Calculated properties

Compound; Symmetry; Case; Method; Remark; Result
Pd2Si; P-62m; diffusion of interstitial Os; r2SCAN; -; "Bader charge of Os in the lowest-energy configuration -1.12 e; Os magnetic moment in the lowest-energy configuration 0 Bohr magnetons; relaxation volume Ω_rel of the lowest-energy state 18.2 Å3; d_min(Os-Si) in the lowest-energy configuration 2.36 Å; d_min(Os-Pd) in the lowest-energy configuration 2.90 Å"
α-quartz SiO2; -; F–S complex (F_{O}–S_{O}), charge 0, spin 1/2, about C1 symmetry, nucleus: O with 2 Si at 1.60 to 1.61 Å, 2.97 Å from the atom with the most spin; HSE06; this charge is never the stable one; "principal component of A(¹⁷O) with the smallest absolute value -47.6 MHz; principal component of A(¹⁷O) with the second-largest magnitude -47.8 MHz; largest-magnitude principal value of the ¹⁷O hyperfine tensor -68.4 MHz; core correction A1c to the ¹⁷O Fermi-contact hyperfine coupling 4.57 MHz"
the aqueous cleavage of the Si-O bond of Si(OSiH3)F2-OSiH3 (a cluster model of SiO2) by HF2⁻; -; 4 further explicit waters, etchant at 1 mol/L, associative path; r²SCAN-D4/SMD//B3LYP-D4; this method missed its lab check; "Gibbs free energy of the reactant complex relative to the separated reactants at 25 °C 21.5 kJ/mol; Gibbs energy change from the separated reactants to the first intermediate (adduct) at 25 °C -4.5 kJ/mol; G_rel of the second TS (H transfer and Si–F bond formation, 25 °C, zero at the isolated reactants) 17.1 kJ/mol; Gibbs free energy of the second intermediate (adduct) relative to the separated reactants at 25 °C -13.5 kJ/mol; relative free energy ΔG of the adduct INT3 at 25 °C with the separated reactants as reference -14.4 kJ/mol; TS4 Gibbs energy ΔG referenced to the separate reactants at 25 °C (Si–O bond rupture) 6.5 kJ/mol"
monoclinic HfO2; -; C–Si complex (C_{O}–Si_{Hf}), on the O site with 4 Hf neighbours at a mean 2.20 Å, net spin 0 μB at charge 0 and 1 μB at charge -1; HSE06; "it has rearranged away from the named sites; one charge is never the lowest (negative U); a lower electronic state was found; one vibration describes it poorly; from an extrapolated curve; such barriers missed their lab check, and real ones can be far lower"; "classical electron capture barrier at charge 0 from the configuration coordinate diagram 0.04 eV; electron capture barrier from Marcus theory (initial charge state 0) 0.00 eV"
ferroelectric orthorhombic ZrO2; -; K-for-Zr substitution (K_{Zr}), with the pure elements as reservoirs; HSE06; "a hybrid suits this metal reservoir poorly; not checked against measurements"; "energy of formation for net charge +3 with the electron chemical potential at the VBM 9.39 eV; energy of formation for net charge +1 with the electron chemical potential at the VBM 11.17 eV"
the reactant complex of the gas-phase ligand exchange HfH2(CH3O)2 + BH3 → HfH3(CH3O) + BH2OCH3; -; singlet; PW6B95-D3(BJ)//ωB97X-D3(BJ); not checked against measurements; enthalpy minus the summed enthalpies of the isolated reactants, all at 298 K -229.6 kJ/mol
InGaZnO4 (amorphous, low density, 5.53 g/cm³); -; "O atom (neighbours Ga at 1.81 Å (which has 5 O), Zn at 1.92 Å (4 O), Zn at 1.93 Å (4 O); 3.36 Å from the defect) at an O vacancy (charge 0; the missing O was bonded to 2 In and 1 Ga; nearest metals Ga at 1.2 Å, In at 1.8 Å, In at 2.6 Å, Ga at 3.3 Å and Zn at 3.6 Å), 1 eV broadening, energy scale calibrated to ZnO's measured peak"; r²SCAN with a full core hole; "such values missed their lab check; a learned potential made the glass"; "photon energy at which the O K-edge absorption cross section first reaches 0.25 Mb 532.77 eV; centroid energy of the O K-edge absorption spectrum between 528 and 548 eV 538.65 eV; O K-edge XANES peak energy (peak 1 of 2) 535.1 eV; energy of the 2nd of 2 peaks in the O K-edge XANES 537.6 eV"
silver (111) surface, bare before adsorption, with 4.6 × 10¹⁴ N atoms/cm² adsorbed; -; reaction NH3(g) → N(surface) + 3/2 H2(g), 0.86 nm² cell; r²SCAN+rVV10; "this method missed its lab check; a rebuilt layer, which a real surface needn't reach"; avg. reaction energy, zero to current coverage 3.60 eV
Ti2N; P42/mnm; vacancy-assisted Pd migration, on Ti's site, paired with a vacancy of Ti; PBEsol on r²SCAN geometries; the same calculation in r2SCAN missed its lab check; extrinsic diffusion activation energy (fixed vacancy concentration) 1.76 eV
diamond cubic Si; Fd-3m; Br on Si's site, charge +1; r²SCAN + T-matrix; "not checked against measurements; rough, as its electronic state depends on the k-points"; lowest resonant phonon-scattering frequency, sharp or broad, from the scattering phase shifts 2.0 THz
splitting of Mo(CO)* into Mo* and CO* on the Mo/N-terminated (001) facet of β-Mo2N; -; -; rev-vdW-DF2; an earlier saddle may be higher; net Bader charge of the adsorbate at the transition state -0.74 e
HCOOH adsorbed on bare Ti(0001); -; coverage 0.84 per nm², intact; r²SCAN+rVV10; "the slab's magnetism is unchecked; the slab's magnetism is probably much exaggerated; at best metastable, as a reacted form is lower in r2SCAN+rVV10; some Bader basins are ill defined"; net Bader charge of the adsorbate -1.39 e
reaction Ni(Me-amd)2* + O* → Ni(CH3NC(CH3)NCH2)(Me-amd)* + OH* on Ni(111); -; Me-amd: N,N'-dimethylacetamidinate; rev-vdW-DF2; "this method missed its lab check; the barrier may be too low, as DFT didn't follow the whole path"; activation energy relative to the separately adsorbed reactants 1.10 eV
gaseous RhCp(PMe3); -; name: (cyclopentadienyl)(trimethylphosphine)rhodium; binary-encounter-Bethe (BEB) theory on G0W0 levels//ωB97X-D3(BJ); "not checked against measurements; a ground state's spin is unsure"; "total cross section for ionization by electron impact at 50 eV 34.0 Å²; total cross section for ionization by electron impact at 70 eV 35.2 Å²; total cross section for ionization by electron impact at 100 eV 33.8 Å²; total cross section for ionization by electron impact at 200 eV 26.4 Å²; total cross section for ionization by electron impact at 500 eV 15.3 Å²; total cross section for ionization by electron impact at 1000 eV 9.23 Å²"
CCHCHC adsorbed on Al-terminated Ni2Al3(10-11); -; -; rev-vdW-DF2; this method missed its lab check; energy of formation from CH4(g) and H2(g) 4.56 eV
InP (F-43m) with Ti on 3.12% of the In sites (6.1×10²⁰ cm⁻³); -; periodic array of neutral dopants, at the undoped r2SCAN+rVV10 lattice, site symmetry -42m, no spin-orbit coupling; r2SCAN; "not checked against measurements; another form is close in energy, and other methods may prefer it"; "theoretical band center of the majority-spin Ti d states within the gap relative to E_VBM 0.77 eV; theoretical bottom of the majority-spin Ti d level in the gap, above the valence band edge 0.74 eV; theoretical E_top of the majority-spin Ti d gap level − E_VBM 0.83 eV; percent occupancy of the majority-spin Ti d level in the forbidden gap 100 %; fraction on Ti of the majority-spin Ti d level in the gap 77 %"